{"formula": "monolayer zirconium nitride bromide stacked on monolayer SiH", "xc": "HSE06 with r2SCAN's spin-orbit shift", "calculated lower sheet's gap [eV]": 2.91, "calculated upper sheet's gap [eV]": 2.58}
{"formula": "monolayer molybdenum sulfide selenide stacked on monolayer MoSeTe", "xc": "HSE06 with r2SCAN's spin-orbit shift", "calculated lower sheet's gap [eV]": 1.59, "calculated upper sheet's gap [eV]": 1.94}
{"formula": "monolayer MoₓW₁₋ₓS₂ (x = 0.5) stacked on monolayer platinum ditelluride", "xc": "HSE06 with r2SCAN's spin-orbit shift", "calculated lower sheet's gap [eV]": 0.646, "calculated upper sheet's gap [eV]": 2.05}
{"formula": "monolayer BiITe stacked on monolayer MgAl₂Se₄", "xc": "HSE06 with r2SCAN's spin-orbit shift", "calculated lower sheet's gap [eV]": 2.10, "calculated upper sheet's gap [eV]": 1.17}